Calculated properties

DFT-HSE06 run on orthorhombic germanium diselenide [Fdd2], carbon dopant on a germanium site (site 1 of 2), 1 in 12 finished: calculated width of the largest electronic gap close to EF = 2.242 eV, calculated energy gap between occupied and unoccupied states = 2.242 eV; vs observed: undoped GeSe2 (amorphous): optical gap = 2.25 eV
DFT-r2SCAN run on orthorhombic magnesium oxide [Ibam] finished: cell length a = 6.083 angstrom, lattice parameter b = 21.39 angstrom, c = 4.168 angstrom
MS1 run on trigonal Hf2TiSe6 [P-31m], nanosheet, 4 layers finished: CBM depth below vacuum = 5.2 eV
r²SCAN+rVV10 run on rhombohedral LiLa2FeO6 [R-3], chromium dopant on an iron site, 1 in 4 (remark: not the ground state) finished: total spin moment per cell = 10 μ_B, maximum atom-resolved spin moment = 2.452 μ_B
HISS run on tetragonal ScTi2Ru3 [P4/mmm] finished: electronic density of states near the Fermi level (within about 0.2 eV) = 0.277 states/eV per atom
DFT-r2SCAN run on (010) monoclinic SrPt2As2 surface [P2_1/c], 6.7 Å film finished: calculated VBM–CBM gap = 0.0 eV; vs observed: bulk SrPt2As2 (incommensurate orthorhombic variant of CaBe2Ge2 type): band gap = 0 eV (a metal, no gap)
DFT-r2SCAN run on cubic MgSc3S [Pm-3m], selenium dopant on a sulfur site, 12.5% Se finished: electronic density of states near the Fermi level (within about 0.4 eV) = 0.786 states/eV per atom
r²SCAN-L run on CsCl-type VRu, zinc dopant on a vanadium site, 1 in 16 finished: electronic density of states near the Fermi level (within about 0.4 eV) = 1.351 states/eV per atom
vdW-DF-cx run on rock-salt TiN [Fm-3m], Re substituting for Ti, 1 in 16 finished: electronic density of states near the Fermi level (within about 0.4 eV) = 0.444 states/eV per atom
DFT-r2SCAN run on orthorhombic RbCuMnTeS [C222_1] (remark: not the ground state; doubtful) finished: directional harmonic mean hole mass ⟨1/mh*⟩⁻¹ = 0.660 m_0
r²SCAN+SOC run on monoclinic RbGaP [C2/m] finished: ΔEf = -0.5 eV/atom
PBE0 run on trigonal Ba3Si6N2O12 [P-3] finished: calculated width of the largest electronic gap close to EF = 7.090 eV, calculated energy gap between occupied and unoccupied states = 7.090 eV; vs observed: optical gap = 5.25 eV (powder, Tauc plot with exponent 1/2, diffuse reflectance)
DFT-r2SCAN run on tetragonal BaSrZn2 [P4/mmm], neutral strontium-on-barium antisite, 32-atom cell finished: average outward relaxation of the first-neighbor shell around the defect = -0.038 angstrom, maximum host-atom displacement Δr_max = 0.057 angstrom
SevenNet-l3i5 (machine-learned potential) run on rhombohedral Y3C2 [R-3m] finished: Hill shear modulus = 30.86 GPa, isotropic Young's modulus in the Voigt–Reuss–Hill (VRH) scheme = 79.62 GPa, elastic stiffness coefficient c11 = 157.6 GPa, elastic stiffness coefficient c12 = 53.05 GPa, elastic stiffness coefficient c13 = 25.47 GPa, elastic stiffness coefficient c33 = 83.06 GPa
DFT-HSE06 run on cubic Ba2ScRuO6 [Fm-3m], neutral vacant oxygen site, 30-atom cell, from the pure elements (remark: not the ground state; doubtful: it includes the strain energy of another functional's geometry) finished: formation enthalpy = 3.8 eV
DFT-HSE06 run on β-gallium(III) selenide [Cc] finished: calculated width of the largest electronic gap close to EF = 2.115 eV, calculated energy gap between occupied and unoccupied states = 2.115 eV; vs observed: band gap = 1.98 eV (β, 300 K, indirect, optical absorption)